Simulation summary

## InSbTe3 in R3m, #160
HSE06 results
band gap of a free layer in HSE06: 0.67 eV

## 2H-VS2 in P63/mmc, orbitals: S V
the single-layer tool (HSE06, on r2SCAN+rVV10's structure) results
band gap of a free layer in HSE06: 0.91 eV